Ca3Co2O5Br2 (I4/mmm) by r²SCAN linear response → magnon bandwidth from linear-response theory 212 meV, Curie-Weiss temperature from linear response -1384 K, magnon velocity vm calculated by the linear-response method 73.2 km/s